r²SCAN run on La3Zn4Sn4 in Immm finished: reflectivity for light of wavelength 450 nm = 52 %, reflectivity for light of wavelength 550 nm = 51 %, reflectivity for light of wavelength 633 nm = 50 %, reflectivity for light of wavelength 650 nm = 50 %
r²SCAN run on ScZnInGa in Pmmm (remark: metallic, and in good metals electrons carry most of the heat) finished: bulk-to-shear modulus ratio = 1.46, longitudinal wave speed c_L = 4.83 km s⁻¹, transverse sound velocity = 2.89 km s⁻¹, mean acoustic wave velocity = 3.19 km s⁻¹, Debye characteristic temperature = 360 K, minimum lattice thermal conductivity = 0.85 W/(m·K)
r²SCAN run on Ba5Pb3 in I4/mcm finished: absorptive part of the interband relative permittivity at 3 eV = 9.3, absorptive part of the interband relative permittivity at 5 eV = 4.1
r²SCAN run on CeCdAsN in P4/nmm finished: 4s-projected electron count per As site in the occupied bands = 1.8, occupied As 4s band center relative to the valence band maximum = -10.75 eV, 4p-projected electron count per As site in the occupied bands = 4.2, occupied As 4p band center relative to the valence band maximum = -2.55 eV, 2p-projected electron count per N site in the occupied bands = 3.7, occupied N 2p band center relative to the valence band maximum = -2.67 eV